DFT results

formula; symmetry; system; functional; surface energy [J/m²]
ReP3; Pnma; (201) face; DFT (r2SCAN); 1.6
Co2YGe2; I4/mmm; (116) face; DFT (r2SCAN); 1.4
Sc4AsS2; Cmcm; (001) face; DFT (r2SCAN); 1.1
Ca2BN2F; Pnma; (210) face; DFT (r2SCAN); 0.7
NaNbO2; P63/mmc; (0001) surface; DFT (r2SCAN); 1.2
alpha-PtO2; P63mc; (10-10) face; r²SCAN+rVV10; 2.3
CaCu3Ru4O12; Im-3; (310) surface; DFT (r2SCAN); 1.6
ZrOs2; P63/mmc; (0001) surface; DFT (r2SCAN); 2.9
IrMn3Zr2; R-3m; (11-20) face; DFT (r2SCAN); 2.1
half-Heusler PbAuEr; -; (111) face; DFT (r2SCAN); 1.2
Ge5Te6; C2; (010) face; DFT (r2SCAN); 0.1
Sb3Te4; R-3m; (0001) face; r²SCAN+rVV10; 0.2